Calculations on Ba7Bi4O (C2/m, No. 12) with r²SCAN+rVV10 yield an E_f of -1.39 eV per atom.
Calculations on NaTlPuCl6 (P-31c, No. 163) with r²SCAN+U yield an E_f of -1.88 eV per atom.
Calculations on Ca4Ni2CuC5 (C2/m, No. 12) with r2SCAN yield an E_f of -0.23 eV per atom.
Calculations on KBaPdH3 (P63/mmc) with r2SCAN yield an E_f of -0.45 eV per atom.
Calculations on C18H7F5 (C2/c, No. 15) with r²SCAN+rVV10 yield an E_f of -0.18 eV per atom.
Calculations on Ca4YTe5 (I4/mmm, No. 139) with r²SCAN+rVV10 yield an E_f of -1.84 eV per atom.
With r²SCAN+U+rVV10, we obtain for CuSeO3 (C2/m, No. 12) an E_f of -0.85 eV per atom. Measurements on CuSeO3 (orthorhombic, Pbca) find a formation enthalpy of -431.5 kJ/mol (298 K).
Calculations on La6AlBi (P4/mmm, No. 123) with r2SCAN yield an E_f of -0.41 eV per atom.
Calculations on YCo4Si (Cmmm, No. 65) with r2SCAN yield an E_f of -0.28 eV per atom.
With r2SCAN, we obtain for Mg3Ti3In2 (Amm2) an E_f of -0.11 eV per atom.
Calculations on RbAgYF5 (C2/c, No. 15) with r2SCAN yield an E_f of -3.20 eV per atom.
Calculations on C4H10CaN2O10 (C2/c) with r²SCAN+rVV10 yield an E_f of -0.79 eV per atom.
With r2SCAN, we obtain for NiRu2Ir3 (P21/m, No. 11) an E_f of 0.00 eV per atom.
Calculations on Sc6Ni5Zn (Cmmm) with r2SCAN yield an E_f of -0.45 eV per atom.
With r2SCAN, we obtain for Ca3Be6(B3O10)(BO3)2F (P63/m, No. 176) an E_f of -3.02 eV per atom.
Calculations on NaCe2Ag3S6 (C2/m, No. 12) with r2SCAN yield an E_f of -1.22 eV per atom.
With r2SCAN, we obtain for Nb (P63/mmc, No. 194) an E_f of 0.14 eV per atom.
With r2SCAN, we obtain for CoRh12Pt3 (P4/mmm, No. 123) an E_f of -0.01 eV per atom.
With r2SCAN, we obtain for V2H (I41/amd) an E_f of -0.18 eV per atom.
With r²SCAN+rVV10, we obtain for SbTeSe3 (P21/m, No. 11) an E_f of -0.04 eV per atom.
With r2SCAN, we obtain for MnFe3 (P63/mmc, No. 194) an E_f of 0.13 eV per atom.
Calculations on Ca2AgGa6 (C2/m, No. 12) with r2SCAN yield an E_f of -0.36 eV per atom.
Calculations on Sr2Ag3ZnGe4 (P-4m2, No. 115) with r2SCAN yield an E_f of -0.31 eV per atom.
Calculations on Rb2TlMoCl6 (P21/m) with r²SCAN+U+rVV10 yield an E_f of -1.68 eV per atom.
With r2SCAN, we obtain for Mg4Ir7Sb6 (Im-3m, No. 229) an E_f of -0.36 eV per atom.
Calculations on NiTi(PO4)2 (R3, No. 146) with r²SCAN+U yield an E_f of -2.51 eV per atom.
Calculations on WMo (Imma, No. 74) with r2SCAN yield an E_f of 0.00 eV per atom.
Calculations on Sc7AsS5 (Cmcm, No. 63) with r2SCAN yield an E_f of -1.88 eV per atom.
Calculations on Co5In (Cmmm) with r2SCAN yield an E_f of 0.14 eV per atom.
Calculations on ScAgAu2Zn2 (P-3m1) with r2SCAN yield an E_f of -0.44 eV per atom.
Calculations on CaLa3Pt2 (Pmc21, No. 26) with r2SCAN yield an E_f of -0.87 eV per atom.
With r2SCAN, we obtain for Ho5Ir3 (P4/ncc, No. 130) an E_f of -0.93 eV per atom.